When Re on Si's site in 4H-SiC (P63mc) (4H polytype, hexagonal (h) Si site, charge +1, 2 unpaired electrons, no free-carrier scattering, 1e20 defects/cm³, averaged over directions) is calculated with r2SCAN + T-matrix and Boltzmann transport (remark: this method missed its lab check on dopants that give free carriers; leaves out scattering by the defect's spin or reorientation), the lattice thermal conductivity at 300 K with defect scattering from the mass difference only is 139 W/(m·K).